Computed values

Hf6TiMnPd4 in I4mm by GGA-PBEsol (remark: not the ground state) -> net magnetization 0.21 μB/atom
FeIr2 in P-3m1, up-up-down spin configuration by DFT-LDA -> net magnetization 0.14 μB/atom